DFT results

Crystal; Space group; Theory; Orbital moment per Co atom (M ∥ c) [μB]; Orbital contribution to the Co magnetic moment with spins oriented along the a axis [μB]
CoCuGa2; P4/mmm; r²SCAN + spin-orbit coupling; 0.032; 0.033